Calculated properties

gas-phase oxidative-addition TS for IrH(PF₃)₃ + NH₃ → IrH₂(NH₂)(PF₃)₃, on the triplet potential energy surface by ωB97X-D3(BJ) → interatomic distance R(N-H) of the cleaving bond 1.49 Å, Mayer bond order of the breaking N–H bond 0.39, r_Ir–N (forming bond) 2.14 Å, Mayer bond order of the forming Ir-N bond 0.43, r_Ir–H (forming bond) 1.73 Å, Mayer bond order of the forming Ir-H bond 0.50